Computed values

At the DFT (LDA) level, Fe substituting for Ag in AgAlS2 (space group P3m1) (1 in 9) shows a total spin moment ms of the cell of 3 μ_B and a largest atomic spin magnetic moment of 2.973 μ_B. At the HSEsol level, the (100) surface of SrRuSi3 (space group I4mm) (4.2 Å film) shows a DOS near EF (about ±0.2 eV) of 0.535 states/eV per atom.